{"formula": "bare Ru(0001) versus amorphous HfO2 with 6.7 OH per nm²", "case": "initial uptake of tetrakis(dimethylamido)hafnium after the inhibitor N,N-dimethylaniline (100 Pa; a full layer wherever it stays), precursor at 10 Pa", "xc": "transition-state theory on rev-vdW-DF2//r²SCAN+rVV10 (no better than guessing on published processes)", "remark": "this method missed its lab check on sticking probabilities; first steps on ideal surfaces, not a film's selectivity; one patch of a glass that a learned potential made; this approach missed its lab check on selectivity; uptake on Ru(0001) may be too high", "log10 of the relative uptake rate on Ru(0001) versus HfO2 at 150 °C": -18.6, "log10 of the relative uptake rate on Ru(0001) versus HfO2 at 250 °C": -17.1, "log10 of the relative uptake rate on Ru(0001) versus HfO2 at 350 °C": -15.8}